r2SCAN+rVV10 predicts that the etch step Br2(g) → Br (on a further Ge) + Br (on a further Ge), with the surface's Ge-Ge and Ge-Ge parted, and Ge-F formed, and Ge-F parted (the first reaction of Br2 near the Ge-Ge back bond of (*Ge)GeF3; once the site has reacted with 2 F2) on Ge(111), with one F on each top Ge atom (1.25 nm² cell) (remark: this method missed its lab check on barriers; an adsorbed atom starts beneath the surface; another bond may react more easily) has an energy barrier from the adsorbed state of 1.00 eV, an ETS relative to the separated reactants of 0.65 eV, a barrier height for the reverse reaction of 1.35 eV and an overall energy barrier (largest energy rise from any state to any later state) of 1.00 eV.
r2SCAN+rVV10 predicts that the reaction O-H* + GeF4 → O-GeF3* + HF (first ligand exchange) on α-cristobalite SiO2(101) with 4.9 single silanols per nm² (1.63 nm² cell) (remark: this method missed its lab check on barriers; the saddle covers only part of the step) has a reaction barrier with respect to the adsorbed initial state of 0.53 eV, an energy of the transition state with respect to the infinitely separated reactants of -0.21 eV and an effective barrier with desorption included (largest climb from any state to a later one along the reaction path) of 0.63 eV.
rev-vdW-DF2//r2SCAN+rVV10 gives the reaction CH3* → CH2* + H* (decomposition of an adsorbed fragment; the group's H moves to a surface Si atom that is bonded to its site, and its C atom bonds to a surface Si atom that is bonded to its site) at neighbouring atoms of two dimers in one row (Si-CH3 and Si-H) on otherwise clean silicon(001) with the 2×1 reconstruction (2.36 nm² cell) (remark: r2SCAN+rVV10 missed its lab check on barriers; a state with two lone dangling bonds may have a lower, spin-polarized form) an energy barrier of 1.67 eV and a reverse activation barrier Ea,r of 1.41 eV.
HSE06-D3(BJ)//r2SCAN+rVV10 with a ωB97M-V cluster correction gives the reaction Ga(C2H5)2* → GaH(C2H5)* + C2H4(g) (β-hydride elimination; the group's β H atom goes to the Ga atom that bore the alkyl) at the two atoms of one dimer (Ge-Ga(C2H5)2 and Ge-H) on otherwise H-covered Si(001)-2×1, with its top layer of Ge (2.36 nm² cell) (remark: not checked against measurements) an energy barrier of 1.50 eV, a back-reaction barrier from the surface-bound products of 0.64 eV and an effective barrier with desorption included (largest climb from any state to a later one along the reaction path) of 1.50 eV.
RPBE//r2SCAN+rVV10 predicts that the reaction N-H* + VOCl3 → N-VOCl2* + HCl (first ligand exchange) on β-Si3N4(0001) with mixed NH2 (6.0 per nm²) and NH (6.0 per nm²) termination (1.50 nm² cell) (remark: r2SCAN+rVV10 missed its lab check on barriers) has an energy barrier measured from the adsorbed state of 0.59 eV, a TS energy vs. separated reactants of 0.71 eV, a reverse barrier height with respect to the products in their adsorbed state of 0.31 eV and an overall reaction barrier, maximum energy rise from any state to a subsequent state, including product desorption of 0.71 eV.